With r²SCAN, we obtain for the 13 O atoms (those within 4 Å of the defect) at an O vacancy (charge +2; the missing O was bonded to 2 In and 1 Zn; nearest metals In at 2.1 Å, Zn at 2.2 Å, In at 2.6 Å, In at 3.3 Å and In at 3.4 Å) in amorphous In-Ga-Zn oxide (In:Ga:Zn = 10:1:1) (remark: not checked against measurements; a learned potential made the glass; without the cell's charged background, about 0.2 eV higher per unit of positive charge) an average O 1s XPS binding-energy shift (initial-state approximation, referenced to the same atoms without the defect) of 0.14 eV.

With B2GP-PLYP-D3(BJ)//ωB97X-D3(BJ), we obtain for gaseous AlMe2(OMe) (name: methoxodimethylaluminium) (remark: not checked against measurements) a vertical ionisation energy (VIE) of 9.80 eV and an adiabatic IP of 8.97 eV.

With DD-RSH-CAM, we obtain for a substitutional La impurity at the Y site in yttrium aluminum garnet (Y3Al5O12) (remark: this charge state isn't settled) a d_min(La–O), q = -1 of 2.41 angstrom, a displacement of La from the lattice site in charge state -1 of 0.08 angstrom, a d_min(La–O), q = -2 of 2.45 angstrom and a displacement of La from the lattice site in charge state -2 of 0.00 angstrom.

With RPBE on r2SCAN+rVV10 geometries, we obtain for one ruthenium atom on an unsupported 1H-phase MoTe2 monolayer with one tellurium vacancy on the upper side (remark: the same calculation in r2SCAN+rVV10 missed its lab check) a maximum binding energy over all sites, relative to the free atom (positive = bound) of 4.90 eV, a saddle-point energy for permeation relative to the free atom of -2.01 eV, an energy at the most stable site relative to an adatom on the pristine sheet of -2.74 eV and an energy change from an adatom on the pristine sheet to the transition state for crossing the sheet of 0.14 eV.

With r2SCAN+rVV10, we obtain for Mn_Ti at the 180° (100) domain wall in tetragonal BaTiO3 (a, b lattice-matched to SrTiO3, defect charge 0 e, position (0.5, 0.5, 0.5) in fractions of the non-polar parent unit cell, 1 defect/65 Å² of domain wall) a distance from Mn to its nearest bonded neighbour at the lowest-energy domain-wall site of 1.81 angstrom, a Mn Bader charge at the energetically favored wall site of 1.96 e, a magnetic moment of Mn (at its best place at the wall) of 2.63 μB, a shortest Mn bond length in the preferred domain of 1.80 angstrom, a Bader partial charge of the manganese atom in its preferred domain of 1.96 e and a magnetic moment of Mn (in its preferred domain) of 2.62 μB.

With HSE, we obtain for a substitutional Cr impurity at the Si site in 4H-SiC (4H polytype, charge -2, spin 2, on the quasi-cubic site of Si, about C3v symmetry, nucleus: C with 3 Si at 1.83 Å and 1 Cr at 2.05 Å, 2.05 Å from the atom with the most spin) a carbon-13 contact hyperfine coupling of -12.3 MHz, an anisotropic ¹³C HFC A_aniso (A∥ = A_iso + 2A_aniso) of -0.09 MHz, a site spin magnetisation (Voronoi-cell integration) of 0.000 electrons, a spin-up minus spin-down s occupation in the atom's PAW sphere of -0.008 electrons and an integrated p spin density inside the atomic PAW sphere of -0.033 electrons.

Calculations on the gas-phase dissociation InF2Br → InF2 + Br with CCSD(T)//ωB97X-D3(BJ) (remark: not checked against measurements) yield a bond dissociation energy (BDE) at 0 K of 3.15 eV.

Calculations on intergranular diffusion of Zn along the Σ5 (210)[001] symmetrical tilt boundary in fcc Cu with r²SCAN (remark: this method missed its lab check; may depend on the cell's width) yield a migration barrier of the Zn_Cu–V_Cu complex in the [001] direction of 0.52 eV and a migration energy of the Zn interstitial or interstitialcy along [1-20] of 0.91 eV.

Calculations on gaseous CFBr3 (name: tribromofluoromethane) with ωB97M-V without VV10//ωB97X-D3(BJ) yield a molecular dipole moment of 0.57 D and a mean static electronic polarisability of 11.7 Å³.

Calculations on the band of the antisymmetric C-H stretch of CH3 bonded to Si (4 modes per cell) at the reacting site after the step O-H* + SiMe3(NMe2) → O-SiMe2(NMe2)* + CH4 on amorphous SiO2 with a surface OH density of 4.1 nm⁻² (lateral cell size 1.5 nm²) with r2SCAN+rVV10 (remark: one small patch, and a learned potential made the glass; noisy force constants; the product may have lower forms) yield a longitudinal interatomic force constant (Cartesian IFC) of the bond of 30.2 eV/Å².

Calculations on the reactant complex of the gas-phase ligand exchange RhCl(PF3)2 + SiH3N(CH3)2 → Rh(N(CH3)2)(PF3)2 + SiH3Cl (singlet) with ωB97M-V//ωB97X-D3(BJ) (remark: not checked against measurements) yield an enthalpy at 298 K with respect to the infinitely separated reactants of -126.2 kJ mol⁻¹.

With r2SCAN+rVV10, we obtain for a surface O atom (bonded to H and 2 Hf; donating an H bond to O; level with the adsorbate-free surface's top heavy atom) beside reacted acetylacetone (enol) (split into C5H7O2 (on Hf) and H (on O)) on clean monoclinic HfO2(001) slab (at a coverage of 0.95/nm²) (remark: the surface is metastable, as it has a lower form; other products may be lower) a d(O–H) of 0.98 angstrom, a length of the shortest oxygen–hafnium bond of 2.07 angstrom, a largest bonded O–Hf distance of 2.21 angstrom and a d(H···O) of the donated H-bond of 1.76 angstrom.

With CCSD(T)//ωB97X-D3(BJ), we obtain for the gas-phase electron-impact dissociative ionization RhBr(CO)2 + e⁻ → Br⁺ + Rh(CO)2 + 2e⁻ (remark: not checked against measurements) a thermochemical threshold E_th(0 K) of 14.92 eV.

Calculations on Y4PtGa12 in Im-3m, #229 (cell and coordinates from the r²SCAN meta-GGA) with r2SCAN + Boltzmann transport with a constant relaxation time (remark: this method missed its lab check on Hall coefficients for a constant mean free path) yield an ordinary low-field Hall coefficient R_H at 295 K (negative for electrons) of 5.14 ×10⁻¹⁰ m³/C.

Calculations on Sc in an interstitial position in diamond cubic Si (charge 0, spin 3/2, about Td symmetry, nucleus: Si with 4 Si at 2.34 to 2.35 Å, 4.54 Å from the atom with the most spin, mean of 12 alike) with DD-PBE0 on HSE06 geometries (remark: the ground state is unsure; sensitive to the k-mesh; the isotropic part lacks core polarization) yield an isotropic HFCC of ²⁹Si of -8.49 MHz and a b(²⁹Si) (A∥ = a + 2b) of -0.05 MHz.

Calculations on an O atom (bonded to 1 In and 3 Zn; 2.94 Å from the defect) at an O vacancy (charge 0; the missing O was bonded to 1 In and 3 Zn; nearest metals Zn at 1.8 Å, Zn at 1.8 Å, Zn at 1.8 Å, In at 2.2 Å and Zn at 3.1 Å) in amorphous indium zinc oxide with an atomic In:Zn ratio of 1:3 with HSE06 on r2SCAN geometries (remark: such values missed their lab check; a learned potential made the glass; includes a lasting rearrangement of the glass) yield a ¹⁷O quadrupole coupling constant (C_Q) of -1.73 MHz.

With DLPNO-CCSD(T)/CBS//B3LYP-D4 plus ωB97M-V/SMD solvation with no outer waters and a literature proton hydration energy, we obtain for the aqueous equilibrium [AsO(OH)2]⁻ ⇌ [AsO2(OH)]²⁻ + H⁺ (remark: the same calculation in ωB97M-V/SMD missed its lab check; the method's mean absolute error on like measurements is 4.4 log units) a −log K_a at 25 °C of 23.1.

Calculations on a Zr-site vacancy complexed with an O-site vacancy in monoclinic ZrO2 in P21/c, #14 (charge -1, spin 1/2, on the O site with 3 Zr at a mean 2.09 Å, about C1 symmetry, nucleus: Zr with 7 O at 2.02 to 2.29 Å, 2.15 Å from the atom with the most spin) with PBEsol on HSE06 geometries (remark: this charge is never the stable one) yield a ⁹¹Zr quadrupole coupling constant C_Q of -20.8 MHz and a site spin magnetisation (Voronoi-cell integration) of -0.012 electrons.

Calculations on MoOF4 adsorbed on a full inhibitor layer of (dimethylamino)trimethylsilane (bound by SiMe3(NMe2) + H* → SiC3H9* + C2H7N; 2.7 per nm²) on a-Al2O3 (7.2 OH/nm²) (lateral cell area: 1.11 nm²) with transition-state theory on r2SCAN+rVV10 (remark: not checked against measurements; one patch of a glass that a learned potential made; the slab has a lower form; with estimated vibrations) yield an Arrhenius activation energy for molecular desorption (400 °C) of 0.75 eV, a base-10 logarithm of the Arrhenius A factor for non-dissociative desorption in s⁻¹ at 400 °C of 17.0, a log10(k_des/s⁻¹) for molecular desorption at 250 °C of 9.8, a log10(k_des/s⁻¹) for molecular desorption at 400 °C of 11.4 and a log10(k_des/s⁻¹) for molecular desorption at 550 °C of 12.4.

Calculations on an O atom (bonded to C, and to Ta of the surface; accepting an H bond from O) of intact adsorbed hexafluoroacetylacetone (enol) on bare cubic TaN(100), distorted (coverage 0.65 per nm²) with r2SCAN on r2SCAN+rVV10 geometries (remark: the thin slab distorts; the surface is metastable, as it has a lower form) yield a Bader effective charge of oxygen in the ground state of -1.23 e, a Bader charge of O with the core hole (hole charge included) of -0.74 e and an increase in the adsorbate's Bader electron population with the core hole (an overestimate of the charge transfer) of 0.55.

With r2SCAN+rVV10, we obtain for cation–anion codoped Pca2₁ HfO2 (Al on 3.12% of cation sites, F on 1.56% of anion sites) (σ = 0, Hf31AlO63F SQS (one configuration), homogeneous P reversal through Pbcm, O anions traversing the metal planes) (remark: not checked against measurements) a ferroelectric switching energy barrier of 159.1 meV per formula unit, a ΔE between final and initial polarization states, E_final − E_initial, with dopants kept on their original sites of 0.0 meV per formula unit and a ½ΔP on switching, c-axis component of 69.8 μC/cm2.

With ωB97M-V/SMD//B3LYP-D4, we obtain for the aqueous cleavage of the Si-N bond of Si(NHSiH3)(OH)2-NHSiH3 (a cluster model of silicon nitride) by F⁻ (3 further explicit waters, etchant at 1 mol/L, associative path) (remark: this method missed its lab check; ωB97M-V's Si-N barriers are far below those from measured etch rates) a gas-phase ΔE_el part of the activation Gibbs energy at 25 °C of -33.4 kJ mol⁻¹, a ΔΔG‡_solv (continuum model, 25 °C) of 20.7 kJ mol⁻¹, a ZPE part of the Gibbs barrier (25 °C) of 10.6 kJ mol⁻¹, a thermal enthalpy component of the free energy barrier at 25 °C of -8.1 kJ mol⁻¹ and an entropic contribution (−TΔS‡) to the Gibbs free energy of activation at 25 °C of 75.0 kJ mol⁻¹.

Calculations on an In atom (with a share of the trapped electrons; neighbours O at 2.09, 2.13, 2.22 and 2.23 Å; nearest metal In at 2.72 Å; 3.64 Å from the defect) at interstitial H (charge -1; as a hydroxyl; nearest metals Ga at 2.4 Å, Zn at 2.6 Å, In at 2.8 Å, Zn at 3.3 Å and Zn at 3.4 Å) in InGaZnO4 in a low-density amorphous state at 4.75 g/cm³ with r2SCAN ΔSCF (remark: not checked against measurements; a learned potential made the glass; metals trap two of the electrons, and in HSE06 such forms are almost never as stable as charge +1; includes a lasting rearrangement of the glass; without the cell's charged background, about 0.2 eV higher per unit of positive charge) yield an E_B(In 3d) − ⟨E_B(In 3d, defect-free film)⟩ of -0.68 eV.

With r²SCAN, we obtain for a Si vacancy near the interface of SiO2 on 4H-SiC(11-20) (3.8 Å into the 4H-SiC from interface 2, at a site bonded to 4 C, Fermi level at the VBM of 4H-SiC, against Si) (remark: one site in one model; not checked against measurements) a formation energy, charge state -1 of 8.55 eV, a formation energy, charge state -2 of 10.46 eV, a formation energy, charge state -3 of 12.92 eV and a formation energy, charge state -4 of 15.89 eV.

Calculations on the gas-phase dissociative electron attachment e⁻ + HOCO → CO2 + H⁻ (parent molecule: hydroxyformyl radical) with PBE0-D3(BJ)//ωB97X-D3(BJ) (remark: not checked against measurements) yield a thermochemical threshold E_th(0 K) of -0.60 eV.

With r2SCAN molecular dynamics, we obtain for the Mg recoil in MgO in Fm-3m, #225 (PKA bonded to 6 O, 184-atom supercell, T = 0 K, recoil about 3° off [111] and 52° from the direction to a bonded neighbor, impact parameter 0.2 Å with the O atom 3.6 Å ahead) (remark: this method missed its lab check in oxides; from the kinematics of one head-on collision with a free atom) a minimum hydrogen ion kinetic energy to reach the recoil threshold for any stable defect of 422 eV, a minimum helium ion kinetic energy to reach the recoil threshold for any stable defect of 133 eV, a minimum boron ion kinetic energy to reach the recoil threshold for any stable defect of 75.7 eV, a minimum fluorine ion kinetic energy to reach the recoil threshold for any stable defect of 65.5 eV, a minimum argon ion kinetic energy to reach the recoil threshold for any stable defect of 68.6 eV and a minimum arsenic ion kinetic energy to reach the recoil threshold for any stable defect of 87.2 eV.

With transition-state theory on RPBE//r2SCAN+rVV10, we obtain for the reaction NH2* + H2S → SH* + NH3 (surface group's replacement) on β-Si3N4(10-10) terminated with 4.5 NH2 and 4.5 NH groups per nm² (1.32 nm² slab cell) (remark: not checked against measurements) a log rate (base 10, s⁻¹ per free site) with the gas at 1 Torr as the initial state, at 100 °C of -14.9, a log rate (base 10, s⁻¹ per free site) with the gas at 1 Torr as the initial state, at 200 °C of -11.5, a log rate (base 10, s⁻¹ per free site) with the gas at 1 Torr as the initial state, at 300 °C of -9.2 and a log rate (base 10, s⁻¹ per free site) with the gas at 1 Torr as the initial state, at 400 °C of -7.6.

With r²SCAN, we obtain for BaTiO3 in P4mm (tetragonal perovskite structure, in shear on (010) along [001], other stresses relaxed) (remark: in r2SCAN the structure is unstable, or nearly so, even before it's strained) a shortest interatomic distance d(Ti–O) at the highest stress for pairs that were neighbours before straining of 1.78 angstrom, a d_max(Ti–O) at peak stress over pairs that are neighbors at zero strain of 2.72 angstrom, a shortest interatomic distance d(Ba–O) at the highest stress for pairs that were neighbours before straining of 2.71 angstrom and a d_max(Ba–O) at peak stress over pairs that are neighbors at zero strain of 3.20 angstrom.

Calculations on an O atom (bonded to 1 In and 3 Zn; 3.32 Å from the defect) at an O vacancy (charge 0; the missing O was bonded to 4 Zn; nearest metals Zn at 1.5 Å, Zn at 1.8 Å, Zn at 2.0 Å, Zn at 2.4 Å and Zn at 3.2 Å) in amorphous In-Zn oxide (In:Zn = 1:5) with HSE06 on r2SCAN geometries (remark: such values missed their lab check; a learned potential made the glass) yield a ¹⁷O quadrupole coupling constant (C_Q) of -2.26 MHz.

With r2SCAN+rVV10, we obtain for antipolar orthorhombic (Pbca) HfO2 with Nd on 12.5% of the cation sites and compensating vacancies on 3.12% of the O sites (stress-free, one quasi-random Hf28Nd4O62 cell) (remark: not checked against measurements) a minimum pseudocubic lattice parameter of 5.073 angstrom, an intermediate-length cell edge in the pseudocubic setting of 5.136 angstrom and a longest edge of the pseudocubic cell of 5.240 angstrom.

Calculations on the reaction HCl* → Cl* + H* on Mo(110) precovered with 10.7 O per nm² (1.12 nm² cell) with optB88-vdW//rev-vdW-DF2 (remark: the same calculation in rev-vdW-DF2 missed its lab check on clean surfaces' barriers; the layer has a lower arrangement that the search missed; any barrier to entering the layer is left out; the saddle is mainly another motion than the bond's breaking) yield an E_TS relative to the gas-phase reactant of -0.19 eV.

With DFT-LDA, we obtain for rutile TiO2 with 2 Al for Ti and 1 O vacancy in 16 formula units (lowest arrangement found, (101) film clamped to the lattice of IrO2, space group Cm, the ideal rutile cell's axes, single domain at 0 K and fixed strain) (remark: the same calculation in r2SCAN+rVV10 missed its lab check; the rutile cell can't hold a distortion that may lower it; functionals give different space groups; for one orientation of the dopants; the cell is polar, so this may be a frozen ferroelectric's response; r2SCAN+rVV10 missed a lab check of how strain shifts anatase's soft mode; undoped rutile TiO2 comes out much too soft) an out-of-plane induced polarization at 1 MV/cm (softer sense) of 14.89 μC/cm2 and an energy stored per unit volume at a through-thickness field of 1 MV/cm of the softer polarity of 6.17 J/cm³.